{"compound": "Mg2MnHgTe4", "space_group": "P3m1", "method": "SevenNet-0+D3(BJ) (machine-learned potential)", "remark": "not the ground state", "Hill shear modulus [GPa]": 6.73, "modulus of elasticity (Hill average) [GPa]": 19.04, "C11 [GPa]": 42.97, "C12 [GPa]": 32.53, "C13 [GPa]": 31.17, "C33 [GPa]": 61.93}
{"compound": "Ca2HgZn3O6", "space_group": "P3m1", "method": "MACE-MPA-0 (machine-learned potential)", "Hill shear modulus [GPa]": 19.68, "modulus of elasticity (Hill average) [GPa]": 55.02, "C11 [GPa]": 125.6, "C12 [GPa]": 71.41, "C13 [GPa]": 62.88, "C33 [GPa]": 165.7}
{"compound": "HgBeGe2As4", "space_group": "I-42m, No. 121", "method": "PET-MAD-S 1.6 (machine-learned potential)", "Hill shear modulus [GPa]": 37.48, "modulus of elasticity (Hill average) [GPa]": 94.59, "C11 [GPa]": 104.0, "C12 [GPa]": 48.89, "C13 [GPa]": 49.00, "C33 [GPa]": 94.78}
{"compound": "CuAu-ordered InCuTe2", "method": "DFT-r2SCAN", "Hill shear modulus [GPa]": 21.58, "modulus of elasticity (Hill average) [GPa]": 56.50, "C11 [GPa]": 82.99, "C12 [GPa]": 24.35, "C13 [GPa]": 40.21, "experiment": "InCuTe2 (chalcopyrite, I-42d): Young's modulus = 64 GPa (ultrasound)"}
{"compound": "K2H6SiO6", "space_group": "R-3, No. 148", "method": "MACE-MPA-0 (machine-learned potential)", "Hill shear modulus [GPa]": 10.21, "modulus of elasticity (Hill average) [GPa]": 27.81, "C11 [GPa]": 50.40, "C12 [GPa]": 19.72, "C13 [GPa]": 31.03, "C33 [GPa]": 38.61}
{"compound": "AlGa2NP2", "space_group": "Imm2, No. 44", "method": "PET-OMAD-S+D3(BJ) (machine-learned potential)", "Hill shear modulus [GPa]": 57.48, "modulus of elasticity (Hill average) [GPa]": 147.2, "Poisson's ratio (Voigt–Reuss–Hill average)": 0.280, "empirical-model Hv [GPa]": 8.680, "aggregate compressional wave velocity V_P [km s⁻¹]": 6.739, "transverse sound velocity v_t of the polycrystalline aggregate [km s⁻¹]": 3.724}
{"compound": "ilmenite-type PbCaO3", "method": "MACE-MPA-0+D3(BJ) (machine-learned potential)", "Hill shear modulus [GPa]": 45.93, "modulus of elasticity (Hill average) [GPa]": 121.5, "C11 [GPa]": 207.8, "C12 [GPa]": 116.4, "C13 [GPa]": 72.38, "C33 [GPa]": 134.0}
{"compound": "Pd3W", "space_group": "P63/mmc, No. 194", "method": "PET-OMat-S (machine-learned potential)", "Hill shear modulus [GPa]": 77.96, "modulus of elasticity (Hill average) [GPa]": 209.5, "C11 [GPa]": 340.1, "C12 [GPa]": 181.2, "C13 [GPa]": 147.6, "C33 [GPa]": 376.9}
{"compound": "SrCaAg2Cl6", "space_group": "R3, No. 146", "method": "DFT-PBEsol", "Hill shear modulus [GPa]": 7.06, "modulus of elasticity (Hill average) [GPa]": 19.95, "C11 [GPa]": 46.96, "C12 [GPa]": 33.42, "C13 [GPa]": 33.80}
{"compound": "InAg2Zr", "space_group": "F-43m, No. 216", "method": "PET-OMAD-S (machine-learned potential)", "Hill shear modulus [GPa]": 22.31, "modulus of elasticity (Hill average) [GPa]": 62.39, "C11 [GPa]": 110.9, "C12 [GPa]": 98.24, "C44 [GPa]": 48.13, "Poisson's ratio (Voigt–Reuss–Hill average)": 0.399}
{"compound": "Sn3Ge2Si3", "space_group": "Cm, No. 8", "method": "PET-OMat-S (machine-learned potential)", "Hill shear modulus [GPa]": 36.04, "modulus of elasticity (Hill average) [GPa]": 88.22, "highest zone-center phonon frequency of the computed cell [cm⁻¹]": 362.5, "formation energy referenced to the Cm phases of Ge5Si3 and Sn5Si3 [meV atom⁻¹]": 25.86, "Poisson's ratio (Voigt–Reuss–Hill average)": 0.224, "empirical-model Hv [GPa]": 5.442}
{"compound": "Al2PtRu2Ti", "space_group": "Cmmm, No. 65", "method": "optPBE-vdW", "Hill shear modulus [GPa]": 103.8, "modulus of elasticity (Hill average) [GPa]": 265.7, "Poisson's ratio (Voigt–Reuss–Hill average)": 0.280, "aggregate compressional wave velocity V_P [km s⁻¹]": 5.927, "transverse sound velocity v_t of the polycrystalline aggregate [km s⁻¹]": 3.278, "Debye temperature derived from elastic moduli [K]": 448.0}
{"compound": "rock salt CsBr", "space_group": "Fm-3m, No. 225", "method": "DFT (LDA)", "Hill shear modulus [GPa]": 6.46, "modulus of elasticity (Hill average) [GPa]": 17.14, "C11 [GPa]": 41.24, "C12 [GPa]": 4.18, "C44 [GPa]": 2.59, "highest zone-center phonon frequency of the computed cell [cm⁻¹]": 88.24, "experiment": "CsBr (Pm-3m): shear modulus = 8.6 GPa, Young's modulus = 22.3 GPa (polycrystal, 300 K, Hill average computed from single-crystal elastic constants)"}
{"compound": "BiGaTe2", "space_group": "R-3m, No. 166", "method": "DFT-PBEsol", "Hill shear modulus [GPa]": 29.52, "modulus of elasticity (Hill average) [GPa]": 70.97, "C11 [GPa]": 76.89, "C12 [GPa]": 13.30, "C13 [GPa]": 28.80, "C33 [GPa]": 61.81}
{"compound": "HfCo3B", "space_group": "Pm-3m", "method": "DFT (LDA)", "Hill shear modulus [GPa]": 118.2, "modulus of elasticity (Hill average) [GPa]": 307.2, "C11 [GPa]": 497.7, "C12 [GPa]": 134.9, "C44 [GPa]": 88.12, "Poisson's ratio (Voigt–Reuss–Hill average)": 0.300}
{"compound": "In3Ni2Sr", "space_group": "P6/mmm, No. 191", "method": "PET-OMat-S (machine-learned potential)", "Hill shear modulus [GPa]": 24.89, "modulus of elasticity (Hill average) [GPa]": 66.36, "C11 [GPa]": 85.22, "C12 [GPa]": 43.79, "C13 [GPa]": 63.89, "C33 [GPa]": 97.19}